First-principles data

HSE06 on r2SCAN geometries gives Si-site Mg impurity at the basal 90° Shockley partial dislocation with C core in CSi (P63mc) (4H polytype, Burgers vector 1/3⟨1-100⟩, line along ⟨11-20⟩, glide plane (0001), core structure: glide set, with the single-period reconstruction, one defect per 12.3 Å of line) (remark: the same calculation in r2SCAN missed its lab check in Si) a binding energy to the dislocation (positive if they attract, Fermi level at mid-gap, charge -1 at the core and -2 in the bulk) of 1.02 eV, a binding energy to the dislocation (positive if they attract, charge 0) of 2.13 eV, a binding energy to the dislocation (positive if they attract, charge -1) of 1.44 eV and a binding energy to the dislocation (positive if they attract, charge -2) of 0.98 eV.
dielectric-dependent r2SCAN hybrid on r2SCAN geometries gives Ge dopant on the In sublattice at the P-core Lomer dislocation (pure edge) in InP (F-43m) (Burgers vector 1/2⟨110⟩, line along ⟨110⟩, glide plane (001), core structure: 5/7 ring, one defect per 16.7 Å of line) (remark: the same calculation in r2SCAN missed its lab check in Si; includes the potential of a charged line, which depends on the cell; the crystal between the cell's cores is strongly sheared) a binding energy to the dislocation (positive if they attract, charge +1) of 0.61 eV.
HSE06 on r2SCAN geometries gives Cr_Si at the extrinsic Frank partial in Si (Fd-3m) (Burgers vector 1/3⟨111⟩, line along ⟨110⟩, fault plane (111), core structure: 5/7 ring, with every atom fourfold, one defect per 15.4 Å of line) (remark: the same calculation in r2SCAN missed its lab check) a binding energy to the dislocation (positive if they attract, Fermi level 0.19 eV above the valence band) of 1.72 eV and a binding energy to the dislocation (positive if they attract, Fermi level 0.8 eV above the valence band) of 1.87 eV.
HSE06 on r2SCAN geometries predicts that Al substituting for C at the Lomer dislocation in C (Fd-3m) (Burgers vector 1/2⟨110⟩, line along ⟨110⟩, glide plane (001), core structure: 5/7 ring, one defect per 10.1 Å of line) (remark: the same calculation in r2SCAN missed its lab check in Si; the crystal between the cell's cores is strongly sheared) has a binding energy to the dislocation (positive if they attract, Fermi level 0.03 eV above the valence band) of 6.13 eV and a binding energy to the dislocation (positive if they attract, Fermi level 4.49 eV above the valence band) of 6.09 eV.
dielectric-dependent r2SCAN hybrid on r2SCAN geometries predicts that substitutional Bi on the As site at the As-core vacancy-type Frank partial in AsGa (F-43m) (Burgers vector 1/3⟨111⟩, line along ⟨110⟩, fault plane (111), lowest core structure found, one defect per 16.0 Å of line) (remark: the same calculation in r2SCAN missed its lab check in Si; the clean core has a lower form, which was corrected for) has a binding energy to the dislocation (positive if they attract, charge 0) of 0.82 eV.